Calculated properties

low-density a-InGaZnO₄ model with ρ = 4.75 g·cm⁻³, O atom (bonded to 2 In and 1 Ga; 3.44 Å from the defect) at interstitial H (charge -1; as a hydroxyl; nearest metals Zn at 2.5 Å, In at 2.8 Å, Ga at 2.9 Å, In at 2.9 Å and Ga at 3.5 Å) by LAK on r2SCAN geometries (remark: such values missed their lab check; a learned potential made the glass; it may ionize in a larger cell; metals trap two of the electrons, and in HSE06 such forms are almost never as stable as charge +1; includes a lasting rearrangement of the glass) => nuclear quadrupole coupling constant C_Q of ¹⁷O 3.97 MHz